First-principles data

V_O near the interface of orthorhombic HfO2 with its (100) face on amorphous SiO2, depth 4.5 Å in o-HfO2 (from interface 1), 3-fold Hf-coordinated site by r²SCAN (remark: one site in one model; a metastable level in HSE06; the same calculation in HSE06 missed its lab check) → (0/-1) charge transition level above the VBM of orthorhombic HfO2 4.62 eV, (-1/-2) charge transition level above the VBM of orthorhombic HfO2 4.39 eV
Si(100)-(2×1), with one H on each dimer atom, reaction Si-H* + In(acac)3 → Si-In(acac)2* + Hacac (ligand exchange on a hydrogen-ended surface), 1.18 nm² cell by rev-vdW-DF2//r²SCAN+rVV10 (remark: not checked against measurements) → reactant adsorption energy (negative if bound) -0.79 eV, reaction energy after byproduct desorption, relative to the separated reactants -0.36 eV, ΔE (separated reactants → adsorbed products, before desorption) -0.70 eV, energy cost of releasing the product molecule from the surface into the gas phase 0.33 eV
boron nitride (BN) (space group F-43m, no. 216), vanadium substituting for B, charge +1, spin 1/2, about D2d symmetry, nucleus: B with 4 N at 1.56 to 1.57 Å, 3.62 Å from the atom with the most spin, mean of 4 alike by HSE (remark: in a test radical the isotropic part was over 25% off the all-electron value) → isotropic hyperfine parameter a for ¹¹B 0.19 MHz, axial part b of the boron-11 hyperfine tensor (where A∥ = a + 2b) 0.60 MHz
amorphous gallium zinc oxide with an atomic Ga:Zn ratio of 2:1, Ga atom (bonded to 5 O at 1.84 to 2.02 Å), defect-free, melt-quenched sample 7 by r²SCAN with semicore states (remark: such values missed their lab check; a learned potential made the glass) → C_Q(⁷¹Ga) -19.0 MHz
YF3(010), reaction YBr* + F* + HBr(g) → YBr2* + HF(g) at a top Y atom (originally bonded to 8 F), 1.66 nm² cell by RPBE//r²SCAN+rVV10 (remark: not checked against measurements) → ΔE_uptake of the ligand 0.36 eV
cubic diamond (carbon), Al_C-B_C, charge -1, spin 1/2, about C3v symmetry, nucleus: C with 4 C at 1.52 to 1.55 Å, 2.28 Å from the atom with the most spin, mean of 3 alike by PBEsol on HSE06 geometries → A_iso(¹³C) 36.6 MHz, dipolar ¹³C hyperfine coupling constant T (A∥ = a_iso + 2T) 4.58 MHz, spin density integrated over the atom's Voronoi cell 0.040 electrons
isolated slab with 3 metal-atom layers built from bulk P21/c HfO2 in the (101) orientation, clean slab by r²SCAN+rVV10 (remark: not checked against measurements; the film left that phase as it relaxed, and what it became depends on the search) → surface excess energy per unit area relative to the parent crystal, averaged over both sides 1.530 J/m^2, ΔE vs. bulk monoclinic (P21/c) 1299.6 meV per cation
gas-phase addition Mo((CH3)3CN)2Cl2 + BH3 → MoH(BH2NC(CH3)3)((CH3)3CN)Cl2 by PBE0-D3(BJ)//ωB97X-D3(BJ) (remark: not checked against measurements; a species has a lower, rearranged form) → enthalpy change of the reaction at 298 K -99.9 kJ mol⁻¹